Simulation summary

crystal  symmetry  method  remark  result
NbRb₂F₄  I4/mmm  DFT (PBEsol)  doubtful: the cell is unstable against strain in DFT  elastic modulus C11 107.8 GPa; elastic modulus C12 30.49 GPa; elastic modulus C13 22.89 GPa; elastic modulus C33 64.70 GPa; elastic modulus C44 -59.61 GPa
SnCuRhTi  F4̄3m  vdW-DF2  doubtful: the cell is unstable against strain in DFT  elastic modulus C11 110.6 GPa; elastic modulus C12 124.5 GPa; elastic modulus C44 38.41 GPa
Ag2Zn3  R-3m  PET-MAD-S 1.6 (machine-learned potential)  -  elastic modulus C11 154.1 GPa; elastic modulus C12 69.80 GPa; elastic modulus C13 50.57 GPa; elastic modulus C33 174.3 GPa; elastic modulus C44 17.68 GPa
MnSi₂  Fm3̄m  MACE-MPA-0 (machine-learned potential)  -  elastic modulus C11 13.34 GPa; elastic modulus C12 126.4 GPa; elastic modulus C44 -41.82 GPa
ZnPtNiMg  F4̄3m  MACE-MPA-0 (machine-learned potential)  doubtful: the cell is unstable against strain in DFT  elastic modulus C11 122.6 GPa; elastic modulus C12 129.4 GPa; elastic modulus C44 80.86 GPa
ordered CaS₀.₂₅Se₀.₅Te₀.₂₅  P4̄m2  PET-OMAD-S (machine-learned potential)  doubtful: the cell is unstable against strain in DFT  elastic modulus C11 30.86 GPa; elastic modulus C12 83.78 GPa; elastic modulus C13 23.48 GPa; elastic modulus C33 19.38 GPa; elastic modulus C44 0.21 GPa
KRb2BP2  I4/mmm  DFT (PBEsol)  doubtful: the cell is unstable against strain in DFT  elastic modulus C11 21.39 GPa; elastic modulus C12 6.47 GPa; elastic modulus C13 15.11 GPa; elastic modulus C33 56.48 GPa; elastic modulus C44 -163.6 GPa
PbGa₄  I4/m  optB88-vdW  doubtful: the pseudopotential, basis or grid may have caused an error  elastic modulus C11 49.51 GPa; elastic modulus C12 33.46 GPa; elastic modulus C13 34.38 GPa; elastic modulus C33 43.33 GPa; elastic modulus C44 -28.19 GPa
PdLi₂H₄  I4/mmm  SevenNet-l3i5 (machine-learned potential)  -  elastic modulus C11 67.01 GPa; elastic modulus C12 21.29 GPa; elastic modulus C13 16.22 GPa; elastic modulus C33 49.97 GPa; elastic modulus C44 -0.18 GPa
NaBrCl₂  P6₃/mmc  PET-MAD-S 1.6 (machine-learned potential)  -  elastic modulus C11 17.60 GPa; elastic modulus C12 9.77 GPa; elastic modulus C13 17.04 GPa; elastic modulus C33 68.61 GPa; elastic modulus C44 -0.49 GPa
Zr2Au3In2  R-3m  SevenNet-l3i5 (machine-learned potential)  doubtful: it relaxed to a cell whose proportions differ from the given one's by over 8%  elastic modulus C11 129.1 GPa; elastic modulus C12 97.86 GPa; elastic modulus C13 83.96 GPa; elastic modulus C33 100.7 GPa; elastic modulus C44 -1.92 GPa
In₂BiRbI₆  R3  MACE-MPA-0 (machine-learned potential)  -  elastic modulus C11 11.68 GPa; elastic modulus C12 11.45 GPa; elastic modulus C13 8.06 GPa; elastic modulus C33 10.29 GPa; elastic modulus C44 3.36 GPa